First-principles data

Crystal  Space group  Case  Functional  Remark  Specific surface energy [J m-2]
TlSe  P63/mmc  (10-10) surface, 4.5 Å film  PBE+D3(BJ)  doubtful: it includes the strain energy of another functional's geometry  0.27
GaIn2Sb3  P3m1, no. 156  (11-20) facet, 4.5 Å slab  RPBE+D3  doubtful: it includes the strain energy of another functional's geometry  0.44
α-cristobalite-like carbon dioxide  P4_12_12, no. 92  (001) facet, 12.7 Å slab  GGA-PBE  -  -0.73
Pt2Si3  P6_3/mmc, no. 194  (0001) facet, 12.1 Å slab  r²SCAN  -  1.27